DFT results

Formula & System & Method & Remark & Thermodynamic threshold energy at 0 K [eV] \\
\hline
gas-phase dissociative ionization e⁻ + Ru(CO)4(CNMe) → Ru(CO)3(CNMe) + CO⁺ + 2 e⁻ & CNMe: methyl isocyanide & B2GP-PLYP-D3(BJ)//ωB97X-D3(BJ) & not checked against measurements & 15.44 \\
gas-phase dissociative ionization e⁻ + Mo(PhEt)(CO) → Mo(CO)⁺ + PhEt + 2 e⁻ & PhEt: ethylbenzene & r2SCAN-D4//ωB97X-D3(BJ) & not checked against measurements & 9.20 \\
dissociative attachment process e + Si$_2$HCl$_5$ → Cl + SiHCl$_2$SiCl$_2$⁻ in the gas phase & parent molecule: pentachlorodisilane & r2SCAN-D4//ωB97X-D3(BJ) & not checked against measurements & 1.70 \\
the gas-phase dissociative electron attachment e⁻ + H2O2 → OH⁻ + OH & parent molecule: hydrogen peroxide & CCSD(T)//ωB97X-D3(BJ) & not checked against measurements & 0.26 \\
gas-phase dissociative electron attachment e⁻ + BMe2(OiPr) → BMe(OiPr)⁻ + CH3 & - & ωB97M-V//ωB97X-D3(BJ) & not checked against measurements & 4.22 \\
gas-phase dissociative electron attachment e⁻ + SiCl(OMe)2 → SiCl(OMe) + OCH3⁻ & - & CCSD(T)//ωB97X-D3(BJ) & not checked against measurements & 1.34 \\
dissociative electron ionisation of an isolated SiHF$_2$Br molecule into SiF$_2$Br⁺, atomic hydrogen and 2 outgoing electrons & - & B2GP-PLYP-D3(BJ)//ωB97X-D3(BJ) & not checked against measurements & 12.34 \\
dissociative attachment process e + SnH$_3$I → H + SnH$_2$I⁻ in the gas phase & - & B2GP-PLYP-D3(BJ)//ωB97X-D3(BJ) & not checked against measurements & 0.35 \\
ionizing collision of an electron with a free CFBr$_2$I molecule producing CFBrI + Br⁺ + 2e & - & CCSD(T)//ωB97X-D3(BJ) & - & 14.14 \\
the gas-phase dissociative electron attachment e⁻ + TiH2Cl2 → TiH2Cl + Cl⁻ & - & CCSD(T)//ωB97X-D3(BJ) & not checked against measurements; some of this molecule's thresholds have a large triples correction & 0.95 \\
gas-phase dissociative ionization e⁻ + SnH2(thf) → SnH(thf)⁺ + H + 2 e⁻ & thf: tetrahydrofuran & CCSD(T)//ωB97X-D3(BJ) & not checked against measurements & 8.50 \\
gas-phase dissociative ionization e⁻ + GeHMeCl2 → GeMeCl2⁺ + H + 2 e⁻ & - & r2SCAN-D4//ωB97X-D3(BJ) & not checked against measurements & 11.01 \\
the gas-phase ion-pair formation e⁻ + Mo(NH3) → Mo⁻ + NH3⁺ + e⁻ & - & CCSD(T)//ωB97X-D3(BJ) & not checked against measurements; a ground state's spin is unsure & 9.66 \\
gas-phase dissociative electron attachment e⁻ + In(CH2Ph)Cl2 → InCl2 + CH2Ph⁻ & - & ωB97M-V//ωB97X-D3(BJ) & not checked against measurements & 1.31 \\
gas-phase dissociative electron attachment e⁻ + Nb(OEt) → Nb + OEt⁻ & - & ωB97M-V//ωB97X-D3(BJ) & not checked against measurements & 2.57 \\
F⁻ formation from gaseous TeF$_6$ by electron-induced ion-pair dissociation, leaving TeF$_5$⁺ & - & B2GP-PLYP-D3(BJ)//ωB97X-D3(BJ) & not checked against measurements & 11.56 \\